Computed values

| crystal | symmetry | functional | total magnetic moment per atom [Bohr magnetons per atom] |
|---|---|---|---|
| rhombohedral (SeCl₃)(SO₃Cl) | No. 148 | r2SCAN+D4 | 0.00 |
| CaZn(CO3)2 | R32 | HSE06 | 0.00 |